According to EAM (force field), MoPt3Pd3 (P63/m, hexagonal) has a shear modulus (Hill average) of 49.12 GPa, a Young's modulus (Hill average) of 137.1 GPa, an elastic constant C11 of 311.9 GPa, an elastic constant C12 of 202.8 GPa, an elastic constant C13 of 157.2 GPa and an elastic constant C33 of 314.9 GPa.
At the PET-OMat-S (machine-learned potential) level, Ag2Cu2In (R-3m, rhombohedral) shows a shear modulus (Hill average) of 22.00 GPa, a Young's modulus (Hill average) of 60.56 GPa, an elastic constant C11 of 124.2 GPa, an elastic constant C12 of 92.47 GPa, an elastic constant C13 of 47.47 GPa and an elastic constant C33 of 118.9 GPa.
According to DFT-PBEsol, Cs2AuCuSeS (P1, triclinic) (remark: doubtful: it relaxed to a cell whose proportions differ from the given one's by over 8%) has a shear modulus (Hill average) of 6.25 GPa, a Young's modulus (Hill average) of 16.62 GPa, a Poisson's ratio (Hill average) of 0.331, a longitudinal speed of sound in a polycrystal of 2.232 km/s, a transverse speed of sound in a polycrystal of 1.123 km/s and an elastic Debye temperature of 114.0 K.
According to SevenNet-l3i5 (machine-learned potential), La4B2O3N2 (Cm, monoclinic) has a shear modulus (Hill average) of 47.42 GPa, a Young's modulus (Hill average) of 126.4 GPa, a highest zone-centre vibration of the computed cell of 996.7 cm⁻¹, an energy of mixing from La4B2N5 and La4B2O5 in the C2/m structure of -68.27 meV/atom, a Poisson's ratio (Hill average) of 0.333 and a longitudinal speed of sound in a polycrystal of 5.287 km/s.
At the PET-OMat-S (machine-learned potential) level, Nb3CoC4 (Pm-3m, cubic) shows a shear modulus (Hill average) of 165.4 GPa, a Young's modulus (Hill average) of 415.4 GPa, a highest zone-centre vibration of the computed cell of 620.1 cm⁻¹, a Poisson's ratio (Hill average) of 0.256, a longitudinal speed of sound in a polycrystal of 8.261 km/s and a transverse speed of sound in a polycrystal of 4.733 km/s.
At the PET-OMAD-S (machine-learned potential) level, Ti3SiC (Pnma) shows a shear modulus (Hill average) of 103.7 GPa, a Young's modulus (Hill average) of 252.7 GPa, a Poisson's ratio (Hill average) of 0.218, a longitudinal speed of sound in a polycrystal of 7.887 km/s, a transverse speed of sound in a polycrystal of 4.736 km/s and an elastic Debye temperature of 660.1 K.
At the SevenNet-0 (machine-learned potential) level, Ba5SrS6 (C2/m, monoclinic) shows a shear modulus (Hill average) of 16.71 GPa, a Young's modulus (Hill average) of 42.81 GPa, a highest zone-centre vibration of the computed cell of 223.6 cm⁻¹, a Poisson's ratio (Hill average) of 0.281, a longitudinal speed of sound in a polycrystal of 3.655 km/s and a transverse speed of sound in a polycrystal of 2.017 km/s.
At the DFT-HSE06 level, BeZn3S4 (P-43m, cubic) shows a shear modulus (Hill average) of 40.80 GPa, a Young's modulus (Hill average) of 104.7 GPa, an elastic constant C11 of 115.8 GPa, an elastic constant C12 of 62.60 GPa, an elastic constant C44 of 54.35 GPa and a Poisson's ratio (Hill average) of 0.283.
According to PET-OMat-S (machine-learned potential), Ga2Al5Sb7 (R3m, rhombohedral) has a shear modulus (Hill average) of 28.21 GPa, a Young's modulus (Hill average) of 70.77 GPa, an elastic constant C11 of 90.54 GPa, an elastic constant C12 of 29.52 GPa, an elastic constant C13 of 23.91 GPa and an elastic constant C33 of 96.37 GPa.
At the PET-OMAD-S (machine-learned potential) level, CuRu5Pt2Zn2 (C2, monoclinic) shows a shear modulus (Hill average) of 96.71 GPa, a Young's modulus (Hill average) of 256.4 GPa, a highest zone-centre vibration of the computed cell of 245.4 cm⁻¹, a Poisson's ratio (Hill average) of 0.326, a longitudinal speed of sound in a polycrystal of 5.279 km/s and a transverse speed of sound in a polycrystal of 2.685 km/s.
According to EAM (force field), Ag6Cu (R-3, rhombohedral) has a shear modulus (Hill average) of 33.76 GPa, a Young's modulus (Hill average) of 92.14 GPa, an elastic constant C11 of 171.5 GPa, an elastic constant C12 of 90.48 GPa, an elastic constant C13 of 78.45 GPa and an elastic constant C33 of 182.1 GPa.
According to PET-MAD-S 1.6+D3(BJ) (machine-learned potential), In2Ga2SSe3 (Pm, monoclinic) has a shear modulus (Hill average) of 18.33 GPa, a Young's modulus (Hill average) of 45.90 GPa and a Poisson's ratio (Hill average) of 0.252.